{"compound": "amorphous SiO2 surface with 4.1 OH nm⁻²", "system": "etch step (*O)3Si(OH) + HF(g) → (*O)2SiF(OH) + *OH (HF breaking the Si-O back bond, with a neighbouring group of the surface as the proton's relay), Si site with initial Si–O bond lengths of 1.59, 1.61, 1.64 and 1.65 Å, cell area 1.45 nm²", "method": "r2SCAN+rVV10", "remark": "one patch of a glass that a learned potential made; one site of one small amorphous model; the surface is metastable, as it has a lower form", "Bader charge of the reacting Si at the TS [e]": 3.35, "Bader charge of the reacting F at the TS [e]": -0.87}